compound & system & method & remark & energy of removal at the most favourable site found, using surface ligands where any are needed [eV] \\
\hline
initially clean Si(100)-p(2×2) with buckled dimers after adsorption of 10.2 I atoms per nm² & removal of one surface atom as SiI2(g), A = 1.18 nm² per surface cell & HSE06//r2SCAN+rVV10 & not checked against measurements; a rebuilt layer, which a real surface needn't reach; an upper bound & 0.50 \\
AlN(10$\bar{1}$0):F,H (one F per top Al, one H per top N) with 2.2 N nm⁻² each swapped for 3 F & removal of one surface atom as AlF3(g), A = 0.93 nm² per surface cell & rev-vdW-DF2//r2SCAN+rVV10 & not checked against measurements; a rebuilt layer, which a real surface needn't reach; an upper bound & 2.33 \\
O adsorbed at 18.8 per nm² on Ge(100)-(2×1) with one Cl terminating each dimer atom & removal of one surface atom as GeCl(g), A = 1.28 nm² per surface cell & r2SCAN+rVV10 & not checked against measurements; a rebuilt layer, which a real surface needn't reach; an upper bound & 3.47 \\
GaN(0001) with every outermost Ga singly capped (OH:H$_{2}$O = 3:1), after adsorptive uptake of 1.9 HF nm⁻² & removal of one surface atom as NH3(g), A = 1.05 nm² per surface cell & r2SCAN+rVV10 & not checked against measurements; a rebuilt layer, which a real surface needn't reach; an upper bound; the polar slab has an unscreened field; the starting surface has a lower form & 1.31 \\
hydroxyl-terminated monoclinic ZrO$_{2}$(001) with 7.5 bridging OH/nm², loaded with 5.6 HCl/nm² & removal of one surface atom as ZrCl4(g), A = 1.07 nm² per surface cell & RPBE//r2SCAN+rVV10 & not checked against measurements; a rebuilt layer, which a real surface needn't reach; an upper bound & 1.36 \\
a-Si$_{3}$N$_{4}$ with mixed NH$_{2}$/NH termination (restructured, HF uptake of 5.2 molecules nm⁻²) & removal of one surface atom as NH3(g), A = 1.16 nm² per surface cell & RPBE//r2SCAN+rVV10 & not checked against measurements; a rebuilt layer, which a real surface needn't reach; an upper bound; one patch of a glass that a learned potential made; the starting surface has a lower form & 0.14 \\
diamond(100)-(2×1), with one H on each dimer atom, after replacing 15.8 H per nm² by Br & removal of one surface atom as CBr2(g), A = 1.01 nm² per surface cell & HSE06//r2SCAN+rVV10 & not checked against measurements; a rebuilt layer, which a real surface needn't reach; an upper bound & 4.96 \\
4H polytype SiC(11$\bar{2}$0), adsorbed H coverage 11.2 nm⁻² on the initially clean surface & removal of one surface atom as SiH4(g), A = 1.07 nm² per surface cell & r2SCAN+rVV10 & not checked against measurements; an upper bound & 7.76 \\
Ru(10$\bar{1}$0) slab, initially bare, with F surface coverage of 17.4 atoms per square nanometre & removal of one surface atom as RuF3(g), A = 0.92 nm² per surface cell & rev-vdW-DF2//r2SCAN+rVV10 & not checked against measurements; a rebuilt layer, which a real surface needn't reach; an upper bound; its electronic state is in doubt; r2SCAN+rVV10's magnetism here may be an artefact & 2.31 \\
HBr-adsorbed anatase TiO$_{2}$(001) (5.5 HBr/nm², initially bare) & removal of one surface atom as TiBr4(g), A = 1.28 nm² per surface cell & r2SCAN+rVV10 & not checked against measurements; a rebuilt layer, which a real surface needn't reach; an upper bound; the starting surface has a lower form & 3.38 \\
Ir(100) slab, initially bare, with Cl surface coverage of 3.4 atoms per square nanometre & removal of one surface atom as Ir(g), A = 1.18 nm² per surface cell & RPBE//r2SCAN+rVV10 & not checked against measurements; an upper bound & 6.54 \\
O/Si$_{0.5}$Ge$_{0.5}$(100)-p(2×2) (buckled dimers) at 0.8 O nm⁻², from the clean surface & removal of one surface atom as Si(g), A = 1.23 nm² per surface cell & RPBE//r2SCAN+rVV10 & not checked against measurements; a rebuilt layer, which a real surface needn't reach; an upper bound; one random arrangement of the alloy & 4.58 \\
rearranged form of α-cristobalite SiO2(101) with NH2, after adsorbing 1.2 HCl per nm² & removal of one surface atom as H2O(g), 1.63 nm² cell & HSE06//r2SCAN+rVV10 & not checked against measurements; an upper bound; the surface is metastable, as it has a lower form & 3.98 \\
clean Ta(110) surface & removal of one surface atom as Ta(g), A = 0.92 nm² per surface cell & r2SCAN+rVV10 & not checked against measurements; an upper bound & 9.87 \\
Rh(100) slab, initially bare, with Cl surface coverage of 7.0 atoms per square nanometre & removal of one surface atom as RhCl3(g), A = 1.15 nm² per surface cell & RPBE//r2SCAN+rVV10 & not checked against measurements; an upper bound; r2SCAN+rVV10's magnetism here may be an artefact & 3.84 \\
fluorinated monoclinic HfO$_{2}$(001), with 7.6 bridging F per nm², after adsorbing 7.6 HF per nm² & removal of one surface atom as H2O(g), A = 1.05 nm² per surface cell & r2SCAN+rVV10 & not checked against measurements; a rebuilt layer, which a real surface needn't reach; an upper bound; the starting surface has a lower form & 1.15 \\
initially clean SrO-terminated tetragonal SrTiO$_{3}$(001) slab with 7.4 HBr per square nanometre adsorbed & removal of one surface atom as H2O(g), A = 1.21 nm² per surface cell & HSE06//r2SCAN+rVV10 & not checked against measurements; a rebuilt layer, which a real surface needn't reach; an upper bound & 1.06 \\
hexagonal La$_{2}$O$_{3}$(0001), originally bare, after O-to-Br substitution of 3.3 O per nm² at 2 Br per replaced O & removal of one surface atom as LaBr3(g), A = 1.20 nm² per surface cell & rev-vdW-DF2//r2SCAN+rVV10 & not checked against measurements; a rebuilt layer, which a real surface needn't reach; an upper bound & 5.87 \\